Calculated properties

At the DFT (PBEsol) level, Ca2 O5 Ti2 [#123] shows a second-order elastic constant C33 of 189.8 GPa, a second-order elastic constant C44 of 47.86 GPa, a Poisson's ratio (Voigt–Reuss–Hill average) of 0.296, a longitudinal wave velocity of the polycrystalline aggregate of 7.901 km s⁻¹, a polycrystalline shear wave velocity of 4.251 km s⁻¹ and a θD from elastic constants of 619.0 K.
At the r2SCAN meta-GGA level, Cd4BeSTe4 [R3m] shows a second-order elastic constant C33 of 86.13 GPa, a second-order elastic constant C44 of 14.02 GPa, a Poisson's ratio (Voigt–Reuss–Hill average) of 0.339, a longitudinal wave velocity of the polycrystalline aggregate of 3.518 km s⁻¹, a polycrystalline shear wave velocity of 1.734 km s⁻¹ and a θD from elastic constants of 185.3 K.
At the r2SCAN meta-GGA level, Sc8 Si1 [#139] shows a second-order elastic constant C33 of 78.75 GPa, a second-order elastic constant C44 of 43.42 GPa, a Poisson's ratio (Voigt–Reuss–Hill average) of 0.300, a longitudinal wave velocity of the polycrystalline aggregate of 5.625 km s⁻¹, a polycrystalline shear wave velocity of 3.004 km s⁻¹ and a θD from elastic constants of 352.6 K.
According to DFT (PBEsol), Y2GeC [P63/mmc] has a second-order elastic constant C33 of 182.0 GPa, a second-order elastic constant C44 of 58.09 GPa, a Poisson's ratio (Voigt–Reuss–Hill average) of 0.232, a longitudinal wave velocity of the polycrystalline aggregate of 5.577 km s⁻¹, a polycrystalline shear wave velocity of 3.295 km s⁻¹ and a θD from elastic constants of 398.5 K.
According to r2SCAN meta-GGA, Cd1 La5 S8 [#82] has a second-order elastic constant C33 of 129.9 GPa, a second-order elastic constant C44 of 24.73 GPa, a Poisson's ratio (Voigt–Reuss–Hill average) of 0.334, a longitudinal wave velocity of the polycrystalline aggregate of 4.314 km s⁻¹, a polycrystalline shear wave velocity of 2.152 km s⁻¹ and a θD from elastic constants of 249.3 K.
At the DFT (PBEsol) level, HfTi3P2 [I4mm] shows a second-order elastic constant C33 of 337.6 GPa, a second-order elastic constant C44 of 90.11 GPa, a Poisson's ratio (Voigt–Reuss–Hill average) of 0.270, a longitudinal wave velocity of the polycrystalline aggregate of 6.366 km s⁻¹, a polycrystalline shear wave velocity of 3.573 km s⁻¹ and a θD from elastic constants of 479.9 K.
According to r2SCAN meta-GGA, Ti4AlN4 [I4/m] has a second-order elastic constant C33 of 516.9 GPa, a second-order elastic constant C44 of 137.1 GPa, a Poisson's ratio (Voigt–Reuss–Hill average) of 0.261, a longitudinal wave velocity of the polycrystalline aggregate of 9.149 km s⁻¹, a polycrystalline shear wave velocity of 5.203 km s⁻¹ and a θD from elastic constants of 792.1 K.
At the DFT (PBEsol) level, Al4 Co2 Cu1 [#166] shows a second-order elastic constant C33 of 258.1 GPa, a second-order elastic constant C44 of 77.46 GPa, a Poisson's ratio (Voigt–Reuss–Hill average) of 0.256, a longitudinal wave velocity of the polycrystalline aggregate of 7.004 km s⁻¹, a polycrystalline shear wave velocity of 4.012 km s⁻¹ and a θD from elastic constants of 565.6 K.
At the r2SCAN meta-GGA level, SrPt3B [P4mm] (on the lattice of CaPt3B) shows a second-order elastic constant C33 of 273.0 GPa, a second-order elastic constant C44 of 47.45 GPa, a Poisson's ratio (Voigt–Reuss–Hill average) of 0.365, a longitudinal wave velocity of the polycrystalline aggregate of 4.418 km s⁻¹, a polycrystalline shear wave velocity of 2.038 km s⁻¹ and a θD from elastic constants of 273.0 K.
At the DFT (PBEsol) level, C2 Ga1 Pb1 Sc4 [#187] shows a second-order elastic constant C33 of 185.8 GPa, a second-order elastic constant C44 of 52.92 GPa, a Poisson's ratio (Voigt–Reuss–Hill average) of 0.225, a longitudinal wave velocity of the polycrystalline aggregate of 5.621 km s⁻¹, a polycrystalline shear wave velocity of 3.350 km s⁻¹ and a θD from elastic constants of 424.9 K.
According to DFT (PBEsol), Co1 Cu1 In8 Ni2 [#89] (on the lattice of Ni2AgCuIn8) has a second-order elastic constant C33 of 87.14 GPa, a second-order elastic constant C44 of 22.55 GPa, a Poisson's ratio (Voigt–Reuss–Hill average) of 0.337, a longitudinal wave velocity of the polycrystalline aggregate of 3.417 km s⁻¹, a polycrystalline shear wave velocity of 1.694 km s⁻¹ and a θD from elastic constants of 211.4 K.
At the r2SCAN meta-GGA level, Ge6 S1 Se6 Sn1 [#160] shows a second-order elastic constant C33 of 21.80 GPa, a second-order elastic constant C44 of 26.95 GPa, a Poisson's ratio (Voigt–Reuss–Hill average) of 0.235, a longitudinal wave velocity of the polycrystalline aggregate of 3.290 km s⁻¹, a polycrystalline shear wave velocity of 1.936 km s⁻¹ and a θD from elastic constants of 221.2 K.
At the DFT (PBEsol) level, Ru8 V1 [#139] shows a second-order elastic constant C33 of 482.2 GPa, a second-order elastic constant C44 of 220.2 GPa, a Poisson's ratio (Voigt–Reuss–Hill average) of 0.279, a longitudinal wave velocity of the polycrystalline aggregate of 6.792 km s⁻¹, a polycrystalline shear wave velocity of 3.764 km s⁻¹ and a θD from elastic constants of 526.1 K.
According to DFT (PBEsol), Pt5InGe [P4/mmm] has a second-order elastic constant C33 of 290.4 GPa, a second-order elastic constant C44 of 81.52 GPa, a Poisson's ratio (Voigt–Reuss–Hill average) of 0.349, a longitudinal wave velocity of the polycrystalline aggregate of 4.295 km s⁻¹, a polycrystalline shear wave velocity of 2.071 km s⁻¹ and a θD from elastic constants of 274.4 K.
According to r2SCAN meta-GGA, Al3 As1 N2 [#119] has a second-order elastic constant C33 of 157.3 GPa, a second-order elastic constant C44 of 100.4 GPa, a Poisson's ratio (Voigt–Reuss–Hill average) of 0.280, an empirical Vickers hardness estimate of 11.10 GPa, a longitudinal wave velocity of the polycrystalline aggregate of 8.039 km s⁻¹ and a polycrystalline shear wave velocity of 4.443 km s⁻¹.
At the DFT (PBEsol) level, Br1 Cl2 Cs3 [#187] shows a second-order elastic constant C33 of 27.75 GPa, a second-order elastic constant C44 of 8.27 GPa, a Poisson's ratio (Voigt–Reuss–Hill average) of 0.317, a longitudinal wave velocity of the polycrystalline aggregate of 2.439 km s⁻¹, a polycrystalline shear wave velocity of 1.262 km s⁻¹ and a θD from elastic constants of 120.5 K.
At the DFT (PBEsol) level, B1 Br1 O3 Sn2 [#150] (on the lattice of Pb2BO3Br) shows a second-order elastic constant C33 of 32.06 GPa, a second-order elastic constant C44 of 9.39 GPa, a Poisson's ratio (Voigt–Reuss–Hill average) of 0.286, a longitudinal wave velocity of the polycrystalline aggregate of 3.184 km s⁻¹, a polycrystalline shear wave velocity of 1.742 km s⁻¹ and a θD from elastic constants of 212.1 K.
According to DFT (PBEsol), Mo4C3 [R-3m] has a second-order elastic constant C33 of 484.6 GPa, a second-order elastic constant C44 of 104.4 GPa, a Poisson's ratio (Voigt–Reuss–Hill average) of 0.302, a longitudinal wave velocity of the polycrystalline aggregate of 7.202 km s⁻¹, a polycrystalline shear wave velocity of 3.832 km s⁻¹ and a θD from elastic constants of 569.9 K.
At the r2SCAN meta-GGA level, C3 Cr4 N3 V2 [#156] shows a second-order elastic constant C33 of 873.5 GPa, a second-order elastic constant C44 of 251.8 GPa, a Poisson's ratio (Voigt–Reuss–Hill average) of 0.220, a longitudinal wave velocity of the polycrystalline aggregate of 10.26 km s⁻¹, a polycrystalline shear wave velocity of 6.150 km s⁻¹ and a θD from elastic constants of 1001 K.
At the DFT (PBEsol) level, Cd1 Co4 In3 [#123] shows a second-order elastic constant C33 of 207.1 GPa, a second-order elastic constant C44 of 96.85 GPa, a Poisson's ratio (Voigt–Reuss–Hill average) of 0.308, a longitudinal wave velocity of the polycrystalline aggregate of 4.920 km s⁻¹, a polycrystalline shear wave velocity of 2.589 km s⁻¹ and a θD from elastic constants of 354.2 K.
According to DFT (PBEsol), Hf4Ni3Zn [P4/mmm] has a second-order elastic constant C33 of 190.8 GPa, a second-order elastic constant C44 of 48.13 GPa, a Poisson's ratio (Voigt–Reuss–Hill average) of 0.363, a longitudinal wave velocity of the polycrystalline aggregate of 4.144 km s⁻¹, a polycrystalline shear wave velocity of 1.921 km s⁻¹ and a θD from elastic constants of 255.9 K.
At the DFT (PBEsol) level, Al4 Ir2 Rh1 [#166] shows a second-order elastic constant C33 of 289.5 GPa, a second-order elastic constant C44 of 67.79 GPa, a Poisson's ratio (Voigt–Reuss–Hill average) of 0.313, a longitudinal wave velocity of the polycrystalline aggregate of 5.561 km s⁻¹, a polycrystalline shear wave velocity of 2.904 km s⁻¹ and a θD from elastic constants of 395.0 K.
According to DFT (PBEsol), Cd1 O2 Sr1 [#123] has a second-order elastic constant C33 of 216.1 GPa, a second-order elastic constant C44 of 53.95 GPa, a Poisson's ratio (Voigt–Reuss–Hill average) of 0.275, a longitudinal wave velocity of the polycrystalline aggregate of 5.430 km s⁻¹, a polycrystalline shear wave velocity of 3.024 km s⁻¹ and a θD from elastic constants of 406.9 K.
At the DFT-LDA level, Br1 Rh1 Te1 [#156] shows a second-order elastic constant C33 of 27.39 GPa, a second-order elastic constant C44 of 12.77 GPa and a Poisson's ratio (Voigt–Reuss–Hill average) of 0.292.